| compound | symmetry | theory | DMFT spectral gap in the paramagnetic state [eV] | largest DMFT instantaneous on-site magnetic moment (z component) [μB] | largest long-lived local moment along one axis in paramagnetic DMFT [μB] |
|---|---|---|---|---|---|
| Co2As | Amm2 | r2SCAN+DMFT at 600 K with a fixed double counting, paramagnetic | 0.0 | 1.51 | 0.64 |